Calculated properties

Task: estimate the HSE06 result for wurtzite AlN with Y on 8.33% of the cation sites, with the dopants confined to every second basal plane (stress-free, Al44Y4N48 cell, single domain) (remark: not checked against measurements).
Answer: elastic constant C11 358 GPa, elastic constant C12 141 GPa, elastic constant C13 114 GPa, elastic constant C33 337 GPa and elastic constant C44 108 GPa

Task: estimate the transition-state theory on r²SCAN+rVV10 result for tricarbonyl(trimethylenemethane)ruthenium adsorbed on a full inhibitor layer of butylphosphonic acid (bound by BuPO3H2 + OH* → PC4H10O3* + H2O; 5.6 per nm²) on Cu₂O(100) with bridging OH at an areal density of 5.6/nm², standing in for copper's native oxide (1.43 nm² periodic slab, gas held at 10 Pa) (remark: not checked against measurements; with estimated vibrations).
Answer: log10(θ) at adsorption-desorption equilibrium for the intact molecule, 250 °C, reactions ignored -10.9

Q: What does transition-state theory on rev-vdW-DF2//r²SCAN+rVV10 (no better than guessing on published processes) give for the initial uptake of tricarbonyl(trimethylenemethane)ruthenium after the inhibitor butanal (100 Pa; a full layer wherever it stays) on bare Ru(0001) versus amorphous SiO2 with 4.1 OH per nm² (precursor at 10 Pa) (remark: this method missed its lab check on sticking probabilities; first steps on ideal surfaces, not a film's selectivity; one patch of a glass that a learned potential made; the limits are for a further step that takes 1 s or no time; the reference surface relaxed to a lower form; the slab has a lower form; this approach missed its lab check on selectivity; uptake on Ru(0001) may be too high)?
A: The lower limit of the common logarithm of the Ru(0001)-to-SiO₂ uptake-rate ratio at 250 °C is -3.4, the lower limit of the common logarithm of the Ru(0001)-to-SiO₂ uptake-rate ratio at 350 °C is -2.7, the log10(uptake rate on Ru(0001) / uptake rate on SiO₂) at 250 °C, upper limit is -1.0 and the log10(uptake rate on Ru(0001) / uptake rate on SiO₂) at 350 °C, upper limit is 1.3.

Task: estimate the RPBE result for B in an interstitial position in Ni (ground-state configuration along the migration path) (remark: this method missed its lab check).
Answer: principal value of the isotropic elastic dipole tensor, P (positive = expansive) 9.5 eV

Q: What does optB88-vdW//rev-vdW-DF2 give for H* on Mo(110) with 7.1 pre-adsorbed F* per nm² (A = 1.12 nm²) (remark: the same calculation in rev-vdW-DF2 missed its lab check on clean surfaces)?
A: The formation energy referenced to gas-phase H₂ is -0.40 eV and the E_ads − E_ads(clean surface), positive if weaker is 0.28 eV.

Task: estimate the LAK on r²SCAN geometries result for β-Ga2O3 (C2/m) with W on 2.5% of the Ga sites (9.5×10²⁰ cm⁻³) (periodic array of neutral dopants, site beside 6 O, at the undoped r2SCAN lattice, no spin-orbit coupling) (remark: not checked against measurements; dopant states pin the Fermi level, so the carrier count is an estimate).
Answer: doping-induced valence band edge shift (aligned at the host cores) -0.025 eV, valence-band-edge spectral weight after doping 99 %, W-projected weight of the valence-band edge 0.1 %, VBM spin splitting (minority − majority) 0.011 eV, shift of the conduction band minimum on doping, referenced to the host atomic cores 0.060 eV and spectral weight retained by the conduction band edge 78 %

Task: estimate the ωB97X-D3(BJ) result for the gas-phase reaction HCl + Si(CH3)(OSiH3)3 → CH4 + SiCl(OSiH3)3 (second reactant: a molecular model of a methyl; surface modeled: a low-k organosilicate).
Answer: new H–C bond length in the first product 1.10 Å, first-product Mayer bond order for the newly created H–C bond 1.00, Si-Cl bond length in the second product (bond formed by the reaction) 2.06 Å, Si–Cl Mayer bond order in the second product (new bond) 1.12 and q(Si) (Hirshfeld, reaction site, second product) 0.57 e

Task: estimate the optB88-vdW//rev-vdW-DF2 result for AlH2Cp adsorbed on Al-terminated θ-CuAl2(001) (remark: the same calculation in rev-vdW-DF2 missed its lab check).
Answer: formation energy (against AlH2Cp(g)) -1.76 eV and formation energy with Al(s), CH₄(g) and H₂(g) as reference states 4.64 eV